Calculated properties

Q: What does r2SCAN give for neutral Va<sub>O</sub> (site 1 of 4) in monoclinic V<sub>3</sub>MgO<sub>4</sub>F<sub>4</sub> in #6 (supercell size: 24 atoms)?
A: The mean outward shift of the defect site's first shell of neighbours is 0.003 Å and the largest shift of a host atom is 0.111 Å.

Q: What does r2SCAN give for neutral Va<sub>Sn</sub> in hexagonal Sn<sub>3</sub>AlZr<sub>5</sub> in #193 (supercell size: 36 atoms)?
A: The mean outward shift of the defect site's first shell of neighbours is -0.021 Å and the largest shift of a host atom is 0.083 Å.

Task: estimate the PBEsol result for neutral Va<sub>W</sub> in tetragonal Ir<sub>2</sub>FeW in #123 (supercell size: 32 atoms).
Answer: mean outward shift of the defect site's first shell of neighbours -0.014 Å and largest shift of a host atom 0.092 Å

Task: estimate the r2SCAN result for neutral Nb<sub>Ru</sub> in orthorhombic PtFeRuNb in #47 (supercell size: 32 atoms).
Answer: mean outward shift of the defect site's first shell of neighbours 0.061 Å and largest shift of a host atom 0.117 Å

Q: What does PBEsol give for a neutral Ru-on-Ga antisite in MnRuIrGa in R3m (32-atom cell)?
A: The mean outward shift of the defect site's first shell of neighbours is 0.036 Å and the largest shift of a host atom is 0.229 Å.

Q: What does r2SCAN give for a neutral O vacancy (site 1 of 2) in SrNb5O8 in P4/m (28-atom cell)?
A: The mean outward shift of the defect site's first shell of neighbours is 0.026 Å and the largest shift of a host atom is 0.139 Å.

Task: estimate the HSE06 result for neutral Va<sub>Cl</sub> in monoclinic InSrClBr<sub>2</sub> in #11 (supercell size: 30 atoms) (remark: doubtful: a label or description may not fit the structure that was computed).
Answer: mean outward shift of the defect site's first shell of neighbours -0.159 Å

Q: What does r2SCAN give for neutral Va<sub>Rh</sub> (site 4 of 4) in tetragonal Rh<sub>9</sub>IrTi<sub>2</sub> in #123 (supercell size: 48 atoms)?
A: The mean outward shift of the defect site's first shell of neighbours is -0.029 Å and the largest shift of a host atom is 0.063 Å.

Q: What does HSE06 give for neutral Te<sub>Se</sub> in monoclinic Pb<sub>7</sub>S<sub>2</sub>Se<sub>2</sub>Te<sub>3</sub> in #12 (supercell size: 42 atoms)?
A: The mean outward shift of the defect site's first shell of neighbours is 0.103 Å and the largest shift of a host atom is 0.104 Å.

Task: estimate the r2SCAN result for neutral Va<sub>Pd</sub> in orthorhombic CuPdMgO<sub>4</sub> in #74 (supercell size: 28 atoms).
Answer: mean outward shift of the defect site's first shell of neighbours 0.211 Å and largest shift of a host atom 0.440 Å

Q: What does r2SCAN give for neutral Va<sub>Y</sub> in orthorhombic YB in #63 (supercell size: 36 atoms)?
A: The mean outward shift of the defect site's first shell of neighbours is 0.006 Å and the largest shift of a host atom is 0.203 Å.

Q: What does r2SCAN give for a neutral Sb vacancy in Ca4GaSb in P4/mmm (24-atom cell)?
A: The mean outward shift of the defect site's first shell of neighbours is 0.035 Å and the largest shift of a host atom is 0.035 Å.